First-principles data

* BN [F-43m], Ni on B's site, charge 0, spin 3/2, about Td symmetry, nucleus: B with 4 N at 1.53 to 1.58 Å, 2.6 Å from the atom with the most spin, mean of 12 alike: HSE06 hybrid DFT (remark: the sign means little, as η is near 1) e²qQ/h for ¹¹B 0.22 MHz, quadrupolar asymmetry parameter ηQ 0.92